r2SCAN+rVV10 predicts that Pr2Pt4Zn3 (space group Cmce, no. 64) has an E_f of -0.90 eV/atom.
r2SCAN+rVV10 predicts that V3Ga2N (space group P4_132, no. 213) has an E_f of -0.73 eV/atom.
HSE06 predicts that CuHg2InSe4 (space group Cm, no. 8) has an E_f of -0.43 eV/atom.
r²SCAN predicts that CoNiSi3 (space group P6_3mc, no. 186) has an E_f of -0.34 eV/atom.